formula  case  theory  remark  +1/0 CTL referenced to the VBM of amorphous InGaZnO4 [eV]
N on O's site with added H near the interface of amorphous SiO2 on amorphous InGaZnO4  6.3 Å into the amorphous InGaZnO4 from interface 2  TASK  one site in one model; a metastable level in HSE06; the glass itself may hold the carrier; includes a wider rearrangement of the stack; the same calculation in HSE06 missed its lab check  0.63